DFT results

r2SCAN run on LiCdPO₄ (space group No. 33) finished: single-crystal elastic constant C11 = 118 GPa, single-crystal elastic constant C12 = 46.5 GPa, single-crystal elastic constant C13 = 71.7 GPa, single-crystal elastic constant C22 = 116 GPa, single-crystal elastic constant C23 = 44.0 GPa, single-crystal elastic constant C33 = 158 GPa
r2SCAN+U run on MgTi₂₃O₄₀ (space group No. 8) finished: single-crystal elastic constant C11 = 268 GPa, single-crystal elastic constant C12 = 102 GPa, single-crystal elastic constant C13 = 162 GPa, single-crystal elastic constant C22 = 296 GPa, single-crystal elastic constant C23 = 121 GPa, single-crystal elastic constant C33 = 278 GPa